First-principles data

Crystal & System & Theory & Remark & Result \\
\hline
transition state of the gas-phase abstraction Sb(N(CH3)2)3 + O → Sb(CH3NCH2)(N(CH3)2)2 + OH & reaction path with spin multiplicity 3 & ωB97X-D3(BJ) & - & magnitude of ν_imag 1072 cm⁻¹; Sb–O distance for the extra bond between the two reactants 1.87 angstrom; Mayer bond order for the additional inter-reactant Sb-O bond 1.30; Hirshfeld fragment charge (first reactant) 0.46 e; net spin population on the first reactant fragment 1.93 \\
bare Ge(100) p(2×2) surface with tilted dimers & C atom (in C6H18N3Ti; bonded to 3 H and N; one of 6 alike) of the adsorbed product of the step Ti(NMe2)4 → Ti(NMe2)3* + NMe2*, adsorbate coverage of 0.78 per nm² & HSE06 ΔSCF on r2SCAN+rVV10 geometries & its lab check passed, but had no case like this; the product may have lower forms & binding energy Eb of the carbon 1s level with respect to the vacuum level of the surface without adsorbates (calibrated to one measured line) 290.63 eV \\
β-Si3N4(0001) (NH2: 6.0 nm⁻², NH: 6.0 nm⁻²) & band of the less bonded N-H stretch of hydrogen-bonded NH2 bonded to Hf and Si (one mode per cell) at the reacting site before the step N-H* + N-HfCl3* → (N)2HfCl2* + HCl (earlier: HfCl4 binds at N-H and loses Cl as HCl), A_cell = 1.5 nm² & rev-vdW-DF2 & not checked against measurements & IR intensity per cell from the dynamic dipole normal to the surface 0.3 km/mol \\
YF3(010) & reaction Y* + 3 F* + SiBr4(g) → Y vacancy + YF2Br(g) + SiFBr3(g) at a top Y atom (originally bonded to 8 F), 1.66 nm² cell & rev-vdW-DF2//r2SCAN+rVV10 & r2SCAN+rVV10 missed its lab check on which materials etch & overall energy of reaction per atom etched 5.15 eV \\